First-principles data

We ran HSE06 at r2SCAN's lattice on In on the Zn site adjacent to Na on the Zn site in wurtzite ZnO (P63mc, No. 186) (charge 0, Cs symmetry, local vibrational mode: the only one, in a phonon gap) (remark: its lab check passed, but had no case like this) and found that its ω_harm is 286 cm^-1.